Simulation summary

Co3NiAl4 [P4/mmm, No. 123]
functional: DFT-r2SCAN
DOS at the Fermi level: 0.29 per eV per atom

YZn2Ge2 [Cmcm, No. 63]
functional: DFT-r2SCAN
wavelength of the dip in R(λ): 420 nm
reflectance at the dip: 52 %

Ba4Pt2CuZn [P-6m2]
functional: r²SCAN+rVV10
G: 6.9 GPa
elastic modulus: 18.7 GPa
Poisson ratio: 0.36
crystallographic density D_x: 6.08 g/cm^3
bulk modulus of elasticity: 20.2 GPa
universal anisotropy index A^U: 6.1

CaMg4Zn [Pmma, No. 51]
functional: DFT-r2SCAN
Drude plasma frequency: 4.83 eV
root mean square (RMS) electron velocity on the Fermi surface: 7.08 ×10⁵ m/s
resistivity–mean free path product (ρλ): 15.7 ×10⁻¹⁶ Ω m²
ħω_p,min: 3.58 eV
ħω_p (max): 5.68 eV
ρλ along the most favorable axis: 11.8 ×10⁻¹⁶ Ω m²

AlSbO4 [Pnc2, No. 30]
functional: DFT-r2SCAN
C11: 425 GPa
C12: 146 GPa
C13: 121 GPa
C22: 339 GPa
C23: 167 GPa
C33: 368 GPa

CsPtS2 [Cmcm, No. 63]
functional: r²SCAN+rVV10
minimum Pt–S interatomic distance: 2.30 Å
minimum Cs–S interatomic distance: 3.50 Å

Y3VO6 [Cmc21]
functional: r²SCAN+U
minimum V–O interatomic distance: 1.89 Å
minimum Y–O interatomic distance: 2.22 Å

Lu(SeO3)F [P21/c, No. 14]
functional: DFT-r2SCAN
ΔH_f: -2.54 eV/atom

ScGaSn2 [P4/mmm, No. 123]
functional: DFT-r2SCAN
PDOS(E_F) of scandium 3d orbitals per eV per atom of Sc: 0.60
PDOS(E_F) of gallium 4s orbitals per eV per atom of Ga: 0.082
PDOS(E_F) of gallium 4p orbitals per eV per atom of Ga: 0.21
PDOS(E_F) of tin 5s orbitals per eV per atom of Sn: 0.081
PDOS(E_F) of tin 5p orbitals per eV per atom of Sn: 0.29

Fe3OF5 [Pm]
functional: r²SCAN+U shifted to the HSE06 gap
calculated onset–gap separation (E_onset − E_gap): 1.55 eV
lowest photon energy with direct absorption coefficient α_dir ≥ 10 μm⁻¹: 3.47 eV
α_direct at λ = 589 nm: 0.10 per μm
ideal solar conversion efficiency of a 0.5 micron thick PV cell without phonon-assisted absorption: 6.8 %

Ba3Sr3Sb2As4 [P-62m, No. 189]
functional: r²SCAN+rVV10
V/N: 35.3 Å^3/atom

TmSnGe [Cmcm, No. 63]
functional: DFT-r2SCAN
unscreened Drude plasma frequency ħω_p: 5.53 eV
lowest unscreened intraband plasma energy over electric-field directions: 3.83 eV
lowest bulk plasmon energy: 15.13 eV
−ε_1/ε_2 at 633 nm: 0.13
fraction of incident sunlight absorbed by an opaque specimen: 39 %
visible light transmission (VLT) through a 10 nm film: 27 %